Simulation summary

Compound; Space group; Method; Width of hyperbolic range [eV]; Mean interband ε2 from 800 to 2500 nm
Ba3MgIn2; No. 123; r2SCAN meta-GGA; 0.00; 31
SrPdSn; No. 12; r2SCAN meta-GGA; 0.00; 26
Sm2Te5; Cmcm; r²SCAN+rVV10; 1.74; 10
CaIrSb2; No. 129; r2SCAN meta-GGA; 0.07; 32
La3Au4Zn4; Immm; r2SCAN meta-GGA; 0.00; 46
Y2Au4Al3; No. 64; r2SCAN meta-GGA; 0.00; 58
SrNi2SnSb; P4/nmm; r2SCAN meta-GGA; 0.00; 23
Ni2AgZn3; No. 123; r2SCAN meta-GGA; 0.00; 24
Ni12SnSb3; No. 123; r2SCAN meta-GGA; 0.00; 40
CuAg7; No. 166; r2SCAN meta-GGA; 0.00; 1.6
Zr4RhCu; Cmmm; r2SCAN meta-GGA; 0.00; 51
YPdCuSn2; I-4m2; r2SCAN meta-GGA; 0.00; 19
LaNiZnAl; No. 160; r2SCAN meta-GGA; 0.00; 40
La8AuSn2; No. 12; r2SCAN meta-GGA; 0.00; 44
CoIr2Ga4; No. 166; r2SCAN meta-GGA; 0.00; 40
SrAgAl3; No. 107; r2SCAN meta-GGA; 0.00; 21
Ba2Au2Zn3; C2/m; r2SCAN meta-GGA; 0.00; 36
Zr6TiAs2; No. 189; r2SCAN meta-GGA; 0.00; 52
Y3Cu4Si2; C2/m; r2SCAN meta-GGA; 0.00; 39
NiZnSi; No. 129; r2SCAN meta-GGA; 0.00; 24
LaYMg; I4mm; r2SCAN meta-GGA; 0.00; 42
Rh3Pd2Ga3; No. 71; r2SCAN meta-GGA; 0.00; 40
Sc2Rh12Si7; P-3; r2SCAN meta-GGA; 0.00; 46
Ba2CaPt4Ga3; No. 115; r2SCAN meta-GGA; 0.00; 32